HSE06 hybrid DFT gives the (001) surface of Hf2NiGe2 [C2/m] (8.5 Å film) a density of states within about 0.2 eV of the Fermi energy of 0.703 states/eV per atom.
r2SCAN+SOC gives the (11-20) PtCuAl surface [P-3m1] (4.2 Å thick) (remark: doubtful) a density of states within about 0.2 eV of the Fermi energy of 0.418 states/eV per atom.
SG4 gives the (1 0 0) Au4Ag3Sn2 surface [C2/m] (17.5 Å thick) a density of states within about 0.2 eV of the Fermi energy of 0.325 states/eV per atom.
DFT-LDA predicts that the (1 1 0) Ti2CrCo surface [P4/mmm] (4.2 Å thick) has a density of states within about 0.2 eV of the Fermi energy of 1.246 states/eV per atom.
optB88-vdW gives a (001) surface slab of Ba3Pd3Cu (ca. 15 Å thick, in the ordered crystal's own setting, outermost Pd sites occupied by Rh) a density of states within about 0.2 eV of the Fermi energy of 0.590 states/eV per atom.
r2SCAN meta-GGA predicts that a (001) surface slab of ZrNb2Mo2 (approximately 9 Å thick, indexed in the unit cell of the ordered structure) has a density of states within about 0.2 eV of the Fermi energy of 1.095 states/eV per atom.
DFT (PBEsol) gives the (100) surface of SrPtAs [I41md] (12.8 Å film) (remark: doubtful) a density of states within about 0.2 eV of the Fermi energy of 0.423 states/eV per atom.
DFT (PBEsol) gives the (1 0 0) RuCo4Ni2 surface [I4mm] (6.3 Å thick) (remark: doubtful: the cells may differ in a second way, such as a distortion that only some of them made, so their differences needn't come from the stated change) a density of states within about 0.2 eV of the Fermi energy of 1.324 states/eV per atom, a spin polarization P close to the Fermi level of -47.07 % and a largest atomic spin magnetic moment of 1.914 μ_B.
BLYP predicts that the (11-20) IrCo4Ag3 surface [P3m1] (5.3 Å thick) has a density of states within about 0.2 eV of the Fermi energy of 0.909 states/eV per atom, a spin polarization P close to the Fermi level of -41.38 % and a largest atomic spin magnetic moment of 1.885 μ_B.
WC gives the (1 1 0) Heusler MgNi2In surface (8.6 Å thick) a density of states within about 0.2 eV of the Fermi energy of 0.508 states/eV per atom.
mBEEF gives LaSnSe [I4/mmm] a density of states within about 0.2 eV of the Fermi energy of 0.443 states/eV per atom.
r2SCAN meta-GGA gives the (001) surface of EuPtGe [P213] (12.9 Å film) a density of states within about 0.2 eV of the Fermi energy of 1.454 states/eV per atom, a spin polarization P close to the Fermi level of 72.33 % and a largest atomic spin magnetic moment of 6.899 μ_B.
DFT (PBEsol) predicts that IrCoNi2Al4 [I4mm] has a density of states within about 0.2 eV of the Fermi energy of 0.548 states/eV per atom, a G_Hill of 68.51 GPa, a Young's modulus E in the Hill approximation of 183.8 GPa, a C11 of 321.3 GPa, a C12 of 75.63 GPa and a C13 of 181.6 GPa.
r2SCAN+SOC gives PtPdSe4 [C2/m] a density of states within about 0.2 eV of the Fermi energy of 0.301 states/eV per atom.
DFT (PBEsol) gives the (0 1 0) ZrSb surface [Cmcm] (5.2 Å thick) a density of states within about 0.2 eV of the Fermi energy of 0.911 states/eV per atom.
HSE06 hybrid DFT predicts that the (010) surface of Sc6AsS5 [C2/m] (5.5 Å film) has a density of states within about 0.2 eV of the Fermi energy of 0.348 states/eV per atom.